1. ZnCdTe₂ (space group No. 31): B3PW91 (remark: doubtful: it includes the strain energy of another functional's geometry) energy of mixing from ZnTe and CdTe in the P42/mnm structure 19.53 meV/atom